Computed values

Q: What does vdW-DF2 give for bis(1-dimethylamino-2-propoxo)nickel adsorbed on bare Cu(111) (0.67 intact molecules per nm²) (remark: partly dissociated, with a bond stretched by over 18%)?
A: The min. d(Ni–Cu), adsorbate Ni to surface Cu is 2.53 Å.